Cu2VSe3S (space group Cm) was studied in HSE06+D3(BJ), where its theoretical energy gap equals 0.0 eV.